We ran r2SCAN on the (N_{O} + Ga_{Si}) complex in alpha-quartz SiO₂ (charge -1, C1 symmetry, local vibrational mode: the only one, mainly a stretch of Si-N, in a phonon gap) and found that its proportion of the vibrational mode's kinetic energy localised on the nitrogen of the defect is 0.66, its fraction of the mode's kinetic energy on a Si atom 1.69 Å from the defect's N atom is 0.26 and its inclination to the c axis of the motion of the nitrogen atom in the defect is 65 deg.
When B on Ga's site next to Mg on Ga's site in wurtzite GaN (space group P63mc) (charge -1, C1 symmetry, local vibrational mode: the highest of 8) is calculated with r2SCAN, the proportion of the vibrational mode's kinetic energy localised on the boron of the defect is 0.50, the modal KE fraction (N neighbour, 1.59 Å from defect B) is 0.16, the modal KE fraction (N neighbour, 1.71 Å from defect B) is 0.06, the modal KE fraction (N neighbour, 1.67 Å from defect B) is 0.06, the modal KE fraction (N neighbour, 1.69 Å from defect B) is 0.06 and the inclination to the c axis of the motion of the boron atom in the defect is 72 deg.
We ran r2SCAN on B on Si's site next to interstitial F in 4H-SiC (space group P63mc) (4H polytype, charge 0, Cs symmetry, local vibrational mode: the highest of 4) (remark: the structure may be metastable in r2SCAN; may lie within the host's longitudinal optical band) and found that its kinetic energy fraction of the mode localized on the larger contributor of the 2 C neighbors at 1.71 Å from the defect B is 0.23, its kinetic energy fraction of the mode localized on the smaller contributor of the 2 C neighbors at 1.71 Å from the defect B is 0.19, its proportion of the vibrational mode's kinetic energy localised on the fluorine of the defect is 0.08, its fraction of the mode's kinetic energy on a C atom 1.48 Å from the defect's F atom is 0.06, its proportion of the vibrational mode's kinetic energy localised on the boron of the defect is 0.04 and its fraction of the mode's kinetic energy on a C atom 1.66 Å from the defect's B atom is 0.02.
When the (Nᵢ + Hᵢ) complex in monoclinic HfO₂ (charge +2, C1 symmetry, local vibrational mode: the highest of 4, mainly a stretch of N-H) is calculated with r2SCAN (remark: the structure may be metastable in r2SCAN), the proportion of the vibrational mode's kinetic energy localised on the hydrogen of the defect is 0.93 and the proportion of the vibrational mode's kinetic energy localised on the nitrogen of the defect is 0.07.
We ran r2SCAN on the (Hᵢ + Pt_{Si}) complex in Si-I (charge -1, C1 but nearly Cs symmetry, local vibrational mode: the 3rd highest of 3, a bend or wag of H across its bond to Pt) (remark: the ground state's spin is unsure) and found that its proportion of the vibrational mode's kinetic energy localised on the hydrogen of the defect is 0.86, its kinetic energy fraction of the mode localized on a Si atom near the defect is 0.06 and its angle between ⟨110⟩ and the displacement of the defect H atom is 8 deg.